Calculated properties

At the r2SCAN level, Ca2Ni3As (R-3m) (+1.2% shear strain between [0001] and [11-20]) shows a mean nearest-neighbor separation of 2.672 Å, a shortest As nearest-neighbour distance of 2.519 Å and a longest As bond length in the first coordination shell of 2.544 Å. At the r2SCAN level, Ti4PbZnN2 (P-6m2, No. 187) ((0001) biaxial strain, ε_∥ = +1.6%, ε_⊥ = 0) shows a mean nearest-neighbor separation of 2.314 Å, a shortest Ti nearest-neighbour distance of 2.103 Å and a longest Ti bond length in the first coordination shell of 2.110 Å. At the r2SCAN level, LuSF (R-3m, No. 166) ([0001], [11-20] shear strain component = +1.12%) shows a mean nearest-neighbor separation of 2.481 Å, a shortest S nearest-neighbour distance of 2.675 Å and a longest S bond length in the first coordination shell of 2.702 Å. At the r²SCAN+D3(BJ) level, C8H6S2 (P2_1/c, No. 14) ([001], [010] shear strain component = +3.6%) shows a mean nearest-neighbor separation of 1.197 Å, a shortest C nearest-neighbour distance of 1.078 Å and a longest C bond length in the first coordination shell of 1.438 Å. According to r²SCAN+D3(BJ), Mo2S2SeTe (P3m1) (-3% biaxial strain in the (0001) plane, other dimensions held) has a mean nearest-neighbor separation of 2.460 Å, a shortest Te nearest-neighbour distance of 2.691 Å and a longest Te bond length in the first coordination shell of 2.691 Å. At the HSE06+D3 level, TiPt2SSe5 (Cm) (on the lattice of HfPt2SSe5) shows a mean nearest-neighbor separation of 2.464 Å and a ⟨d_NN⟩ (Ti site, 6-fold coordination) of 2.529 Å. At the r2SCAN level, OsLaRa2O6 (Fm-3m, No. 225) ((001) biaxial strain, ε_∥ = +3%, ε_⊥ = 0) shows a mean nearest-neighbor separation of 2.263 Å, a shortest Os nearest-neighbour distance of 1.988 Å and a longest Os bond length in the first coordination shell of 2.017 Å. According to PBEsol, Fe2Hf (Fd-3m, No. 227) (noncollinear tetrahedral spin configuration) has a mean nearest-neighbor separation of 2.570 Å.